DFT results

SCAN+rVV10 gives Tl2H2I3Br [Fmm2] ((001) plane strained biaxially by -0.5%) an atomic volume of 31.1 Å³/atom. r2SCAN predicts that PtCa2LaBa [P4/mmm] (using the BaSrCa2Pt cell parameters) has a calculated band gap of 0.00 eV. AM05 predicts that InGa2AlP4 [R3m] has an atomic volume of 21.5 Å³/atom. r2SCAN+D3(BJ) predicts that CaGeO3 perovskite [Pnma] ((100) plane strained biaxially by -1.5%) has an E_strained − E_unstrained of 6.105 meV per atom and an average in-plane normal stress (+ tensile, − compressive) of -6.486 GPa. HSE06 gives Ga2Ag2SeSTe2 [C2] ((001) plane strained biaxially by +0.5%) a calculated band gap of 1.40 eV. PBEsol gives SrBa4Te5 [R-3m] (ε_[0001] = +1.2%, uniaxial) a lowest optical-branch frequency at the BZ center (negative for an imaginary mode) of 35.51 cm⁻¹. SCAN gives OsTaLiGe [F-43m] a formation energy per atom of -0.48 eV/atom. PBEsol predicts that RuYGe3 [I4mm] has a formation energy per atom of -0.57 eV/atom.